* dissociation step *CHCHCCO → *CHCHC + *CO on the (100) facet of Ir: harmonic transition-state theory on RPBE//rev-vdW-DF2 log10(k_1/s⁻¹), forward step, T = 200 °C 8.9, log10(k_1/s⁻¹), forward step, T = 300 °C 9.7, log10(k_1/s⁻¹), forward step, T = 400 °C 10.2, base-10 logarithm of the per-site reverse rate constant in s⁻¹ at 300 °C and unit coverages 1.9
* reaction Ru(CH2CHCHCH2)(PhEt)* → Ru(cyclo[C(CHCH3)CHCHCHCHCH])(CH2CHCHCH2)* + H* on Ru(0001) precovered with 7.5 H per nm², 1.59 nm² cell, PhEt: ethylbenzene: harmonic transition-state theory on RPBE//rev-vdW-DF2 (remark: a bond is so stretched that an adsorbate may be little more than its pieces; may be too fast, as any rise to the separated fragments isn't counted) log10(k_1/s⁻¹), forward step, T = 200 °C 6.1, log10(k_1/s⁻¹), forward step, T = 300 °C 7.1, log10(k_1/s⁻¹), forward step, T = 400 °C 7.9